hybrid DFT (HSE06) gives trigonal Ba₃FeBi₂O₉ (space group P-3m1) an electronic density of states near the Fermi level (within about 0.4 eV) of 0.061 states/eV per atom, a spin polarization around the Fermi energy of -38.20 % and a largest on-site spin moment of 4.115 Bohr magnetons.

r2SCAN+rVV10 predicts that orthorhombic ScCoPtAg (space group Pmmm) has an electronic density of states near the Fermi level (within about 0.4 eV) of 0.511 states/eV per atom, a spin polarization around the Fermi energy of -47.44 % and a largest on-site spin moment of 1.582 Bohr magnetons.

DFT (LDA) predicts that tetragonal YSnAs₂ (space group P4/mmm) (remark: doubtful) has an electronic density of states near the Fermi level (within about 0.4 eV) of 0.331 states/eV per atom.

DFT (r2SCAN) gives InSnSb (space group F-43m) (remark: doubtful) an electronic density of states near the Fermi level (within about 0.4 eV) of 0.493 states/eV per atom.

HISS gives Ni4LiCu (space group P2/m) an electronic density of states near the Fermi level (within about 0.4 eV) of 0.291 states/eV per atom, a spin polarization around the Fermi energy of -32.17 % and a largest on-site spin moment of 0.904 Bohr magnetons.

DFT (r2SCAN) gives LaAuAl (space group Imm2) an electronic density of states near the Fermi level (within about 0.4 eV) of 0.555 states/eV per atom, an orientationally averaged unscreened plasma frequency of 2.976 eV and a (ρλ)_avg over directions of 24.52 10⁻¹⁶ Ω m².

MS-B86bl gives Al3NPSb (space group Cm) an electronic density of states near the Fermi level (within about 0.4 eV) of 0.130 states/eV per atom.

DFT-PBEsol predicts that tetragonal Ti₄NiPd (space group P4/mmm) has an electronic density of states near the Fermi level (within about 0.4 eV) of 0.827 states/eV per atom.

LDA+SOC predicts that hexagonal WHfMo₂S₈ (space group P-6m2) has an electronic density of states near the Fermi level (within about 0.4 eV) of 0.119 states/eV per atom.

DFT-PBEsol gives orthorhombic SrPdSn₃ (space group Fmm2) an electronic density of states near the Fermi level (within about 0.4 eV) of 0.339 states/eV per atom.

hybrid DFT (HSE06) gives monoclinic Ba₂SrCu₆Al₃ (space group C2/m) (remark: doubtful: the k-mesh, or the interpolation on it, may be too coarse) an electronic density of states near the Fermi level (within about 0.4 eV) of 0.481 states/eV per atom.

rev-vdW-DF2 predicts that Ru3HgSiGe (space group I4/mmm) has an electronic density of states near the Fermi level (within about 0.4 eV) of 0.631 states/eV per atom.